First-principles data

## thermal atomic layer deposition of Rh on Rh(211) from Rh(acac)(CO)2 and N2H4, with the metal precursor dosed first, doses: 10 Pa for 2 s then 100 Pa for 10 s, with 5 s purges, acac: acetylacetonate
a mean-field microkinetic model on optB88-vdW//rev-vdW-DF2 (worse than guessing on published processes) results
remark: this model missed its lab check; every site acts as a step edge in the model; the precursor already loosens a ligand as it lands; the model has no sink for the precursor's carbon, so any that stays limits growth; self-limited growth
net growth per cycle of rhodium at a deposition temperature of 400 °C: 3.6 atoms/nm²